First-principles data

- bare Ru(0001) surface, band of the twist of CH2 bonded to C and two Ru (one mode per cell) at the reacting site after the step Et* → CH2=CH2* + H* (earlier: Et is adsorbed alone), 1.0 nm² supercell: PBEsol (remark: not checked against measurements; the product may have lower forms) per-cell infrared absorption intensity for light polarized normal to the surface 3.4 km/mol
- cubic trinickel silicide in Pm-3m, silver diffusing by the vacancy mechanism, substitutional on the Ni site, paired with a Ni vacancy, chemical potentials limited by the elemental phases or spontaneous vacancy formation, competing compounds neglected: optB86b-vdW on r²SCAN geometries (remark: the same calculation in r2SCAN missed its lab check; an upper bound; diffusion in real samples may be far faster) activation energy of diffusion with equilibrium vacancies, Ni-rich 2.37 eV, activation energy of diffusion with equilibrium vacancies, Si-rich 1.77 eV
- amorphous In-Ga-Zn oxide (In:Ga:Zn = 3:1:1), In atom (bonded to 6 O; 3.88 Å from the defect) at an O vacancy holding one H (charge -1; as H on metal; the missing O was bonded to 2 In and 2 Zn; nearest metals Zn at 1.7 Å, In at 1.9 Å, Zn at 2.2 Å, In at 2.4 Å and Zn at 3.3 Å): r2SCAN (remark: such values missed their lab check, which had only other elements; a learned potential made the glass; it may ionize in a larger cell; metals trap two of the electrons, and in HSE06 such forms are almost never as stable as charge +1) ¹¹⁵In C_Q 234 MHz, quadrupolar asymmetry 0.65
- hexagonal hafnium diboride in P6/mmm, molybdenum diffusing by the vacancy mechanism, occupying the Hf lattice site, associated with a missing Hf atom: optB86b-vdW on r²SCAN geometries (remark: not checked against measurements; may not be converged with the cell's size) vacancy–solute binding energy, positive for attraction 0.57 eV
- substitutional Zn on an Hf site near the amorphous HfO<sub>2</sub>/amorphous InGa<sub>3</sub>Zn<sub>2</sub>O<sub>8</sub> interface, distance to interface 2 = 0.9 Å, in a-HfO<sub>2</sub>, O coordination number 6: r2SCAN (remark: one site in one model; a metastable level in HSE06; the glass itself may hold the carrier; includes a wider rearrangement of the stack; involves a charge at which the stack's own anions bond to each other; not converged with the cell's size; the same calculation in HSE06 missed its lab check) (+2/+1) charge transition level above the a-InGa<sub>3</sub>Zn<sub>2</sub>O<sub>8</sub> VBM 0.09 eV
- hydroxylated m-HfO<sub>2</sub>(-111) with terminal and bridging OH coverages of 2.3 and 2.3 nm⁻², surface O atom (bonded to 3 Hf, and to Hf of the adsorbate; 1.0 Å below the adsorbate-free surface's top heavy atom) beside the adsorbed product of the step O-H* + O-Hf(OtBu)3* → (O)2Hf(OtBu)2* + tBuOH (earlier: Hf(OtBu)4 binds at O-H and loses OtBu as tBuOH), surface coverage 0.76 nm⁻²: PBEsol ΔSCF on r²SCAN+rVV10 geometries (remark: its lab check passed, but had no case like this; the product may have lower forms) O 1s BE (vs. E<sub>vac</sub> of the adsorbate-free surface, one-point calibration to experiment) 535.46 eV, oxygen 1s core-electron binding energy shift (ΔCEBE) from the same level in the substrate 0.11 eV
- (SH + H)/Ge(100)-(2×1) with one pair on every dimer and all pairs oriented alike along the row, band of the Ge-S stretch of SH bonded to Ge (2 modes per cell) at the reacting site before the step S-H* + SiMe3(NMe2) → S-SiMe3* + HNMe2, 1.3 nm² supercell: rev-vdW-DF2 average length of the bonds undergoing the stretching vibration 2.276 angstrom
- amorphous In-Ga-Zn oxide (In:Ga:Zn = 1:2:1), In atom (bonded to 4 O; to 5 O without the defect; 2.37 Å from the defect) at an O vacancy (charge +2; the missing O was bonded to 1 In and 2 Ga; nearest metals Ga at 2.0 Å, In at 2.4 Å, Ga at 3.0 Å, Ga at 3.1 Å and Ga at 3.2 Å): r2SCAN (remark: not checked against measurements; a learned potential made the glass; without the cell's charged background, about 0.2 eV higher per unit of positive charge; with the core hole its sign may differ) ΔE<sub>B</sub>(In 1s, initial state) with respect to the pristine-film In average -0.05 eV, initial-state In 1s core-level binding energy shift relative to the same atom in the defect-free structure 0.28 eV
- the aqueous cleavage of the Si-O bond of Si(OSiH3)2Cl-OSiH3 (a cluster model of SiO2) by F⁻, 3 further explicit waters, etchant at 1 mol/L, associative path: ωB97M-V/SMD//B3LYP-D4 (remark: this method missed its lab check) ΔG of the adduct intermediate with respect to the separate reactants at 25 °C -0.5 kJ mol⁻¹, Gibbs free energy change from the separated reactants to the product complex at 25 °C 5.3 kJ mol⁻¹
- interstitial H in the subsurface of Si/Ti-terminated TiSi(210), axes b < c < a, the most weakly bound atom of an adsorbed layer of 10.3 H atoms/nm² (10 per cell), with the others left on the surface, most stable site up to 2.15 Å deep: RPBE on rescaled rev-vdW-DF2 geometries (remark: the same calculation in rev-vdW-DF2 missed its lab check on pure metals) energy relative to the adsorbed state H* 0.05 eV
- rutile (titania), substitutional iridium on the titanium site, charge 0, spin 1/2, about C2h symmetry, nucleus: O with 2 Ti at 1.95 to 1.97 Å and 1 Ir at 1.98 Å, 1.98 Å from the atom with the most spin, mean of 2 alike: HSE06 p-orbital spin population in the atom's PAW sphere 0.046 electrons
- gas-phase dissociation Ru(vtms)(CO)3 → Ru(vtms)(CO)2 + CO, vtms: vinyltrimethylsilane: r²SCAN-D4//ωB97X-D3(BJ) (remark: not checked against measurements) dissociation energy at 0 K 1.58 eV
- clean m-WO<sub>3</sub>(001) surface with an adsorbed Ir_2 cluster, most stable of the structures adsorbed flat: r²SCAN+rVV10 (remark: an atom lies within the surface) shortest Ir-Ir distance in the cluster 2.49 angstrom, min. distance to a surface oxygen atom 1.99 angstrom, Q<sub>Bader</sub> of the cluster 1.15 e, net Hirshfeld spin moment of the cluster 0.9 μB, metal–support adhesion energy of the whole cluster, with the free cluster held in its adsorbed shape (positive if bound) 4.78 eV
- bare (001) surface of monoclinic ZrO<sub>2</sub>, etch step *OH + *OH → *O + H2O(g) (H2O forming from OH and a neighbouring OH; once the site has reacted with 2 HBr), surface unit cell of 1.07 nm²: ωB97M-V//r²SCAN+rVV10 (remark: not checked against measurements; a higher saddle may lie on the way; the initial surface may have a lower form; the saddle covers only a later part of the step; the surface is metastable, as it has a lower form) activation energy from the initial state 0.37 eV, overall barrier including desorption (largest rise from any state to a later one) 1.57 eV
- Sr,Ta-codoped polar orthorhombic ZrO<sub>2</sub> (Pca2₁) with 6.25% Sr and 12.5% Ta on the cation sites, 0 GPa, one Zr<sub>26</sub>Ta<sub>4</sub>Sr<sub>2</sub>O<sub>64</sub> quasirandom supercell, spatially uniform +P to −P switching, tetragonal pathway: r²SCAN+rVV10 (remark: the tetragonal structure is distorted) mean anion shift relative to the cation sublattice 0.541 angstrom, path-averaged dynamical charge of the anion -1.97 e
- a single Sb adatom at an A step (with a square microfacet) of Hf(0001): RPBE (remark: the slab's magnetism may be an artefact) relative energy of the lower-edge step site (terrace = 0) -0.554 eV
- tetragonal germania, substitutional gold on the germanium site, charge 0, spin 1/2, about C2h symmetry, nucleus: O with 2 Ge at 1.87 to 1.92 Å and 1 Au at 1.96 Å, 1.96 Å from the atom with the most spin, mean of 2 alike: PBEsol on HSE06 geometries a<sub>iso</sub>(¹⁷O) -8.11 MHz, ¹⁷O dipolar hyperfine coupling T (A∥ = a<sub>iso</sub> + 2T) -2.03 MHz, C<sub>Q</sub>(¹⁷O) 10.2 MHz, Voronoi atomic spin population ρ 0.008 electrons
- bilayer of MoSiGeN4 (N-Si-N-Mo-N-Ge-N from the bottom) on WSi2N4 in AbBcBbA BaAcAaB stacking, stacking sequence read from the bottom up, capital letters denote anions, lattice-matched by strain: rev-vdW-DF2 (remark: not checked against measurements) interlayer gap Δz between the interfacial atomic planes 2.875 angstrom, electrostatic potential of the top vacuum region relative to the bottom one -568.7 mV, rigid-layer shear mode frequency 22.3 1/cm, LB mode frequency (rigid-layer approximation) 30.2 1/cm
- one Si atom on free-standing graphene bearing a 21.8° tilt boundary built from pentagons and heptagons, at the transition state for permeation: r²SCAN+rVV10 (remark: bonds of the sheet break open) harmonic frequency of the adsorbate's highest mode (frozen substrate) 657 1/cm, 2nd highest harmonic vibrational frequency of the guest (sheet fixed) 490 1/cm, wavenumber of the guest's 3rd highest vibration in the harmonic approximation (sheet immobilized) 325 1/cm
- adsorbed CH<sub>3</sub> on the Si-terminated CoSi<sub>2</sub>(111) slab with a preadsorbed iPr-dad coverage of 0.7 nm⁻², 1.49 nm² cell, iPr-dad: 1,4-diisopropyl-1,4-diazabutadiene: r²SCAN+rVV10//rev-vdW-DF2 (remark: the same calculation in rev-vdW-DF2 missed its lab check on clean surfaces) binding energy to the surface (negative if bound) -2.32 eV
- cubic gallium(III) arsenide, pair made of a vacancy on the arsenic sublattice and substitutional zinc on the gallium site, lowest-energy structure taken separately for each charge: r2SCAN relaxation volume in charge state +2 with the Fermi level at the valence band maximum 19.8 Å3, trace of the relaxation volume tensor for q = +2, E<sub>F</sub> at the CBM 55.2 Å3, dE_f/dε_∥ ((001) biaxial strain, tension positive, charge state +2, E<sub>F</sub> = E<sub>VBM</sub>) -102 meV/%, dE_f/dε for uniaxial stress ∥ [110] (ε > 0 in tension, q = +2, E<sub>F</sub> = E<sub>VBM</sub>, min. over orientations) -60 meV/%, formation energy change per unit tensile strain under [110] uniaxial stress, highest value over orientations, q = +2, E<sub>F</sub> at the valence band maximum -41 meV/%
- pristine Ni(111), ordered monolayer of the thiol C12H10S (R-SH → RS* + ½ H2, R = biphenyl-4-yl), molecular coverage 3.85 nm⁻², 2 per periodic cell: rev-vdW-DF2 (remark: not checked against measurements; uncertain by about 0.2 μB) FM slab spin moment difference, coated minus uncoated -0.5 μB per molecule
- second transition state in the aqueous oxidation of the Si-C bond of Si(OH)2F-CH3 (a cluster model of a low-k organosilicate) by H2O2, 3 further explicit waters, etchant at 1 mol/L, multistep oxidation; at this point: C-O forms, Si-C breaks and O-O breaks: B3LYP-D4/C-PCM r(Si–C_leaving) 1.978 angstrom, imag. freq. (abs. value) 545 1/cm
- F/Si(100)-(2×1) (1 ML, one F per dimer atom), C atom (bonded to 3 H and Al; one of 2 alike) of intact adsorbed AlMe2(OiPr), surface coverage 0.85 nm⁻²: PBEsol ΔSCF on r²SCAN+rVV10 geometries (remark: not checked against measurements; at best metastable, as a reacted form is lower) C 1s binding energy shift relative to C bonded to 3 H and Al in gas-phase AlMe2(OiPr) 0.02 eV
- SrTiO<sub>3</sub> with an amorphous structure, reaction Ti-O + NH3 → Ti-NH2 + H-O of one molecule with one Ti-O bond, at one 1.77 Å bond picked for a low transition state, with the attacked Ti bonded to 5 O, and the leaving O to 1 Ti and 3 Sr at angles of 91°, 100° and 147° to the bond, at the transition state: r²SCAN+rVV10 (remark: a learned potential made the glass; other bonds change too; the attacked bond doesn't fully break) partial-Hessian imaginary frequency (remaining host atoms fixed) 884 1/cm, d(Ti–O) between the attacked and leaving atoms 1.99 angstrom, r(Ti_attacked–N_molecule) 2.48 angstrom, distance d(N–H) between the molecule's N and the H being transferred 1.27 angstrom, d(O_leaving–H_transferred) 1.26 angstrom
- amorphous In-Ga-Zn oxide (In:Ga:Zn = 2:3:1), O atom (bonded to 2 In and 1 Ga; 2.76 Å from the defect) at interstitial H (charge -1; as H on metal; nearest metals In at 2.0 Å, In at 2.0 Å, Ga at 2.6 Å, Zn at 3.2 Å and In at 3.3 Å): r2SCAN (remark: such values missed their lab check; a learned potential made the glass; usually not the lowest form at this charge) ¹⁷O QCC (C_Q) 2.79 MHz, quadrupolar asymmetry 0.56
- dissociation of adsorbed Si<sub>2</sub>H<sub>6</sub> into adsorbed SiH<sub>3</sub>SiH<sub>2</sub> and H on Si-precovered Mo(321) (5.4 Si atoms per nm²), 1.11 nm² surface supercell: rev-vdW-DF2 transition-state Si–H bond length for the bond being broken 1.84 angstrom, magnitude of the imaginary vibrational wavenumber at the saddle point, slab kept rigid 445 1/cm, net Bader charge of the adsorbate at the transition state -0.72 e, ZPE(TS) − ZPE(reactant state) -0.06 eV
- a-InGaZnO<sub>4</sub> at a low density of 5.24 g/cm³, O atom (of those within 4 Å) whose 1s level changes most at an O vacancy (charge 0): r²SCAN with half a core hole (remark: such values missed their lab check; a learned potential made the glass; some sites aren't minima in HSE06; some sites include a lasting rearrangement of the glass) O K-edge absorption centroid shift relative to the same atom without the defect, averaged over the 5 sites coordinated by 1 In and 2 Ga 0.16 eV, mean change in the first moment of the O K-edge absorption spectrum of each atom on introducing the defect, over the 8 O atoms bonded to 1 In, 1 Ga and 1 Zn -0.07 eV
- clean (010)-oriented β-Ga<sub>2</sub>O<sub>3</sub> slab, top Ga atom (originally bonded to 3 O) carrying 3 OiPr (the surface has 3 H on its O atoms), surface unit cell of 1.37 nm²: r²SCAN+rVV10 (remark: the surface is metastable, as it has a lower form) Ga Bader charge 1.98 e, Q<sub>Bader</sub>(ligands, total) -1.95 e, outward displacement of the Ga atom 1.66 angstrom, shortest bond distance from the Ga atom to the surface 1.87 angstrom, CN of Ga to the surface (remaining bonds, excluding ligands) 2
- SiH2I2 adsorbed on Si-terminated C54-TiSi2(111) precovered with 8.8 Si per nm², 1.36 nm² cell: rev-vdW-DF2 (remark: this method missed its lab check on clean surfaces) binding energy to the surface (negative if bound) -0.55 eV
- zincblende zinc sulphide, substitutional phosphorus on the sulfur site, each chemical potential set to the energy per atom of the pure element: HSE06 (remark: not converged with the cell's size; not checked against measurements) defect formation energy ΔH<sub>D</sub>,q (q = +1, E<sub>F</sub> = E<sub>V</sub>) 2.37 eV
- TiAlN2 in I41/amd, I trapped at a vacancy of N, I next to 3 Al and 3 Ti and 10 N: r²SCAN+rVV10 on rescaled r²SCAN geometries (remark: not checked against measurements; the small cell strains the interstitial, raising its energy; the small cell strains the trapped impurity, raising its energy) interstitial I–vacancy binding energy without zero-point correction (positive = attractive) 5.97 eV, energy released when the vacancy captures an interstitial I atom (positive if exothermic, with r²SCAN zero-point correction) 5.97 eV